1. ε-NbN (P6₃/mmc): DFT (r2SCAN) D_calc 8.25 g/cc, energy relative to competing phases -99 meV atom⁻¹, cohesive energy (E_coh) 6.94 eV/atom, total DOS at the Fermi energy 0.13 per eV per atom; vs observed: NbN (NaCl type, Fm-3m): cohesive energy = 7.405 eV per atom; NbN (phase not stated): density = 8470 kg/m³, or 8.47 g/cm³
2. R-3m Pt3Te4(0001) on P63mc AlN(0001)A, fit 2: r²SCAN+rVV10 shortest interatomic distance across the interface 2.04 Å, dipole-induced potential shift at the interface -0.332 eV